Ni₆CuAgAl₄ (I4/mmm) by PBEsol => mean atomic volume 11.9 Å^3/atom
Y2Ni2Sn (Immm), (010) surface, 5.6 Å film by HSE06 => WF 3.56 eV
CaPd₂GaGe (P4/nmm), neutral Ga interstitial (Gaᵢ), 30-atom supercell by r2SCAN => DOS near EF (about ±0.4 eV) 0.453 states/eV per atom
SrRh₂Bi₂ (P2₁/m) by MS0 => DOS near EF (about ±0.2 eV) 0.597 states/eV per atom